First-principles data

NbSb (P213); HSE03; density of states within about 0.2 eV of the Fermi level: 0.643 states/eV per atom; shear modulus (Hill average): 81.55 GPa; Young's modulus (Hill average): 207.3 GPa; elastic constant C11: 265.1 GPa; elastic constant C12: 93.67 GPa; elastic constant C44: 78.87 GPa
Mg2O3Pd (Immm, No. 71); LAK; density of states within about 0.2 eV of the Fermi level: 0.581 states/eV per atom